DFT results

- La4ZnAl3 (P4/mmm): DFT-r2SCAN formation enthalpy -0.36 eV/atom
- HoFeSi (P4/nmm): DFT-r2SCAN plasma energy ħω_p 2.77 eV, vF,rms 4.06 ×10⁵ m/s, resistivity–mean free path product (ρλ) 27.4 ×10⁻¹⁶ Ω m², minimum plasma energy ħω_p 1.77 eV, largest principal plasma frequency 3.15 eV, ρλ product along the best axis 21.5 ×10⁻¹⁶ Ω m²